BiAl2Se4 (P4/nnc), Br on Se's site
functional: r2SCAN+rVV10 with HSE06 band edges
PL band width W(300 K) for hole capture by the 0 state: 0.47 eV